Simulation summary

Task: estimate the r²SCAN result for MgIr2O6 in C2/m.
Answer: volume 11 Å³/atom

Q: What does r²SCAN give for Rb4Fe10O17 in P1?
A: The density is 4.46 g/cm³, the energy above competing phases is 42 meV/atom and the cohesive energy is 4.86 eV/atom.

Task: estimate the r²SCAN+rVV10 result for HfSnCl6 in P-31c.
Answer: formation energy -1.8 eV/atom

Task: estimate the r²SCAN+U result for Sr2TiReO6 in P4/mcc.
Answer: largest atomic moment 1.13 μB, magnetisation 0.00 T, size of the spin polarisation at Fermi level 0.0 % and lead of parallel spins over the best other order -293.3 meV per magnetic atom

Q: What does r²SCANh give for Mg2ZnBe2Se5 in C2?
A: The calculated least direct gap is 3.93 eV, the density is 4.06 g/cm³ and the energy above competing phases is 41 meV/atom.

Q: What does r²SCAN+rVV10 give for ThCl2F2 in I4/m?
A: The bulk modulus is 31 GPa.

Q: What does r²SCAN+rVV10 give for BaY2PdO5 in P4/mbm?
A: The density is 6.75 g/cm³, the energy above competing phases is -24 meV/atom and the cohesive energy is 6.32 eV/atom.

Q: What does r²SCAN give for Rh2CuSi in Pnma (remark: the magnetic order is undecided)?
A: The net magnetic moment is 0.1 μB/atom.